With AMSET without the carriers' screening of phonons (r2SCAN's bands fitted to HSE06's, with spin-orbit coupling), we obtain for Ga2TeS2 in I41md, #109 a share of polar phonons in the pure crystal's scattering of electrons at 600 K of 97 %, a ratio of the best axis's peak power factor with electrons at 600 K by AMSET to the worst axis's at that doping of 1.1, a peak power factor with electrons at 600 K by AMSET along the best axis of 19.7 μW/(cm K²), a conductivity with 10¹⁹ electrons per cm³ at 600 K by AMSET of 41 S/cm and a mobility with 10¹⁹ electrons per cm³ at 600 K by AMSET of 26 cm²/(V s).
Calculations on BaSi4O9 in P321 with DFT-HSE06 yield a computed least direct gap of 6.45 eV.
Calculations on ordered Mg2Ge0.5Si0.5 in R-3m, #166 with strained cells' stresses (r2SCAN+rVV10) yield a longitudinal modulus, as AMSET was given it of 125 GPa.
Calculations on a (011)-oriented Ho3Fe4Ge4 surface in Immm, #71 with DFT-r2SCAN yield a surface energy of 1.32 J/m2.
Calculations on Ti2Ta3Mo4 in P-3m1, #164 with DFT-r2SCAN yield a net magnetic moment of 0.00 μB/atom.
With DFT-r2SCAN, we obtain for CoRu3 in P63/mmc, #194 a spin polarisation of the current, negative for the minority spin of 0.00 %, a lowest plasma frequency of any direction of 4.47 eV, a highest plasma frequency of any direction of 5.08 eV, a resistivity times mean free path of 8.1 10⁻¹⁶ Ω m², a resistivity times mean free path, along the best axis of 7.0 10⁻¹⁶ Ω m² and a resistivity times mean free path, along the worst axis of 8.9 10⁻¹⁶ Ω m².
Calculations on GaSiO3 in P-31m, #162 (temperature: 300, mass of: Ga, mass: 27.0) with Boltzmann equation in r2SCAN, with Ga's mass set to 27 yield a mean lattice thermal conductivity at 300 K by the Boltzmann equation in r2SCAN, with one element's mass changed of 64.60 W/(m K), a lattice thermal conductivity in its best direction at 300 K by the Boltzmann equation in r2SCAN, with one element's mass changed of 79.64 W/(m K), a lattice thermal conductivity in its worst direction at 300 K by the Boltzmann equation in r2SCAN, with one element's mass changed of 34.52 W/(m K), a ratio of the best direction's lattice thermal conductivity to the worst's at 300 K by the Boltzmann equation in r2SCAN, with one element's mass changed of 2.31, a mean lattice thermal conductivity with one isotope of each element at 300 K by the Boltzmann equation in r2SCAN, with one element's mass changed of 65.17 W/(m K) and a mean width of the phonons, as a share of their frequency, at 300 K by the Boltzmann equation in r2SCAN, with one element's mass changed of 0.60 %.
Calculations on CuPN2 in I-42d, #122 with r2SCAN+rVV10 yield a bulk modulus of 227 GPa.